rev-vdW-DF2//PBE0-D3(BJ) run on gas-phase reaction Rh(EtCp)(chd) → Rh(cyclo[CH2CHCHCHCHCH])(EtCp) + H, chd: 1,3-cyclohexadiene (remark: not checked against measurements) finished: reaction enthalpy at 298 K = 338.2 kJ/mol
PBE0-D3(BJ)//ωB97X-D3(BJ) run on the gas-phase protolysis RhCl(CO)2 + (CH3)2NNH2 → Rh(CH3N(CH3)NH)(CO)2 + HCl (remark: the same calculation in ωB97M-V missed its lab check on transition metals' reaction enthalpies) finished: reaction enthalpy at 298 K = -15.2 kJ/mol
ωB97M(2)//PBE0-D3(BJ) run on gas-phase reaction CF3CHO → CF3 + HCO (remark: not checked against measurements) finished: reaction enthalpy at 298 K = 347.0 kJ/mol
PBE0-D3(BJ) run on the gas-phase reaction AlH(CH3)Br → AlHBr + CH3 (remark: not checked against measurements) finished: reaction enthalpy at 298 K = 330.4 kJ/mol, reaction entropy at 298 K and 1 bar = 143 J/(mol K)
CCSD(T)//ωB97X-D3(BJ) run on the gas-phase ligand exchange SiH2Cl2 + BH3 → SiH3Cl + BH2Cl (remark: not checked against measurements) finished: reaction enthalpy at 298 K = -5.3 kJ/mol
CCSD(T)//PBE0-D3(BJ) run on the gas-phase reaction TiI4 + NH3 → TiI3(NH2) + HI (remark: not checked against measurements) finished: reaction enthalpy at 298 K = 58.4 kJ/mol
r²SCAN-D4//PBE0-D3(BJ) run on gas-phase reaction AlH2(dmap) → AlH2(CH3N(CH2)CH3) + CH3CHO, dmap: 1-dimethylamino-2-propoxide (remark: not checked against measurements) finished: reaction enthalpy at 298 K = 249.4 kJ/mol
r²SCAN-D4//PBE0-D3(BJ) run on the gas-phase reaction NCCHO → HCN + CO (remark: not checked against measurements) finished: reaction enthalpy at 298 K = 3.0 kJ/mol
PW6B95-D3(BJ)//ωB97X-D3(BJ) run on the gas-phase reaction Al(CH3CH(CH3)O)(CH3)2 + B(OH)(OSiH3)2 → Al(OB(OSiH3)2)(CH3CH(CH3)O)(CH3) + CH4, second reactant: a molecular model of boron's hydroxyl; surface modeled: silica (remark: not checked against measurements; the new group bends back onto the metal, which a surface may not allow) finished: reaction enthalpy at 298 K = -178.0 kJ/mol
PW6B95-D3(BJ)//ωB97X-D3(BJ) run on the gas-phase silylation AlF3 + SiHCl3 → Al(SiCl3)F2 + HF (remark: not checked against measurements) finished: reaction enthalpy at 298 K = 165.7 kJ/mol
r²SCAN-D4//PBE0-D3(BJ) run on gas-phase reaction InMe2(dmp) + NH3 → InMe2(NH2) + NMe2Pr, dmp: 3-dimethylaminopropyl (remark: not checked against measurements) finished: reaction enthalpy at 298 K = 19.2 kJ/mol
r²SCAN-D4//PBE0-D3(BJ) run on gas-phase reaction Ta(OMe)5 + HF → TaF(OMe)4 + MeOH (remark: not checked against measurements) finished: reaction enthalpy at 298 K = -47.7 kJ/mol
PBE0-D3(BJ)//ωB97X-D3(BJ) run on gas-phase reaction Ru(C2H5)Cp(CO) + Si(OH)(CH3)(OSiH3)2 → RuH(OSi(CH3)(OSiH3)2)(C2H5)Cp(CO), second reactant: a molecular model of a silanol beside a methyl; surface modeled: a low-k organosilicate (remark: not checked against measurements; a species has a lower, rearranged form) finished: reaction enthalpy at 298 K = 26.1 kJ/mol
PBE0-D3(BJ) run on the gas-phase reaction AlH(CH3)I → AlH(CH3) + I (remark: not checked against measurements) finished: reaction enthalpy at 298 K = 349.7 kJ/mol, reaction entropy at 298 K and 1 bar = 116 J/(mol K)
CCSD(T)//ωB97X-D3(BJ) run on the gas-phase oxidative addition IrCl3 + SiH4 → IrH(SiH3)Cl3 (remark: the same calculation in ωB97M-V missed its lab check on transition metals' reaction enthalpies; a ground state's spin is unsure; a species has a lower, rearranged form; strong spin-orbit coupling is left out) finished: reaction enthalpy at 298 K = -116.8 kJ/mol
CCSD(T)//PBE0-D3(BJ) run on gas-phase reaction MoOCl3 + NH3 → MoOCl2(NH2) + HCl (remark: not checked against measurements) finished: reaction enthalpy at 298 K = 32.3 kJ/mol
PBE0-D3(BJ) run on gas-phase reaction Ga(acac)3 + HF → GaF(acac)2 + Hacac, acac: acetylacetonato (remark: not checked against measurements) finished: reaction enthalpy at 298 K = 12.0 kJ/mol, reaction entropy at 298 K and 1 bar = 67 J/(mol K)
PW6B95-D3(BJ)//ωB97X-D3(BJ) run on gas-phase reaction HfCp2Cl2 + HOSiH2OSiH2OH → Hf(OSiH2OSiH2OH)CpCl2 + CpH, second reactant: a molecular model of a pair of neighbouring silanols; surface modeled: silica (remark: not checked against measurements) finished: reaction enthalpy at 298 K = -24.7 kJ/mol
ωB97M(2)//PBE0-D3(BJ) run on gas-phase reaction WOCl4 + H2 → W(O)HCl3 + HCl (remark: not checked against measurements) finished: reaction enthalpy at 298 K = 66.3 kJ/mol
CCSD(T)//PBE0-D3(BJ) run on the gas-phase reaction TaEt5 + H2O → TaEt4(OH) + C2H6 (remark: not checked against measurements) finished: reaction enthalpy at 298 K = -173.4 kJ/mol
PBE0-D3(BJ) run on gas-phase reaction AuMe3(PMe3) + H2O → AuMe2(OH)(PMe3) + CH4 (remark: not checked against measurements) finished: reaction enthalpy at 298 K = -27.2 kJ/mol, reaction entropy at 298 K and 1 bar = -9 J/(mol K)
ωB97M(2)//PBE0-D3(BJ) run on gas-phase reaction Rh(allyl)(chd) + NH3 → Rh(NH2)(chd) + propene, chd: 1,3-cyclohexadiene (remark: not checked against measurements) finished: reaction enthalpy at 298 K = 85.7 kJ/mol
CCSD(T)//ωB97X-D3(BJ) run on metathesis reaction HfI₄ + BH₃ → HfHI₃ + BH₂I in the gas phase (remark: not checked against measurements) finished: reaction enthalpy at 298 K = 120.1 kJ/mol
CCSD(T)//PBE0-D3(BJ) run on gas-phase reaction Rh(Me-amd)(cod) + NH3 → Rh(NH2)(cod) + HMe-amd, Me-amd: N,N'-dimethylacetamidinato, cod: 1,5-cyclooctadiene (remark: not checked against measurements) finished: reaction enthalpy at 298 K = 149.0 kJ/mol
PBE0-D3(BJ)//ωB97X-D3(BJ) run on the gas-phase reaction Zr(N(CH3)2)4 + cyclo[CH2SiH2CH2SiH2] → Zr(CH2SiH2CH2SiH2N(CH3)2)(N(CH3)2)3, second reactant: a molecular model of a carbosilane ring of two Si; surface modeled: a low-k organosilicate (remark: not checked against measurements; the new group bends back onto the metal, which a surface may not allow) finished: reaction enthalpy at 298 K = -77.2 kJ/mol
r²SCAN-D4//PBE0-D3(BJ) run on gas-phase reaction Co(iPr-amd)2 + H2 → CoH(iPr-amd) + HiPr-amd, iPr-amd: N,N'-diisopropylacetamidinato (remark: not checked against measurements) finished: reaction enthalpy at 298 K = 144.0 kJ/mol
ωB97M-V//PBE0-D3(BJ) run on gas-phase reaction RuH2(CO)4 + NH3 → RuH(NH2)(CO)4 + H2 (remark: not checked against measurements) finished: reaction enthalpy at 298 K = 100.2 kJ/mol, Gibbs energy of reaction at 298 K and 1 bar = 106 kJ/mol, Gibbs energy of reaction at 500 K and 1 bar = 109 kJ/mol, Gibbs energy of reaction at 700 K and 1 bar = 111 kJ/mol
ωB97M(2)//PBE0-D3(BJ) run on the gas-phase reaction SiF3CH3 → SiF3CH2 + H (remark: not checked against measurements) finished: reaction enthalpy at 298 K = 434.5 kJ/mol
ωB97M(2)//PBE0-D3(BJ) run on gas-phase reaction Zr(MeCp)2Me(OMe) + NH3 → Zr(MeCp)2Me(NH2) + MeOH (remark: not checked against measurements) finished: reaction enthalpy at 298 K = 66.6 kJ/mol
ωB97M(2)//PBE0-D3(BJ) run on gas-phase reaction SnH3(SH) → SnH2 + H2S (remark: not checked against measurements) finished: reaction enthalpy at 298 K = 132.3 kJ/mol
r²SCAN-D4//ωB97X-D3(BJ) run on vapor-phase conversion of RhH(CO)₃ into RhH₂(OH)(CO)₃ via H₂O oxidative addition (remark: the same calculation in ωB97M-V missed its lab check on transition metals' reaction enthalpies; a species has a lower, rearranged form) finished: reaction enthalpy at 298 K = 62.7 kJ/mol
r²SCAN+rVV10//PBE0-D3(BJ) run on the gas-phase reaction OCHNCO → NHCO + CO (remark: not checked against measurements) finished: reaction enthalpy at 298 K = 30.3 kJ/mol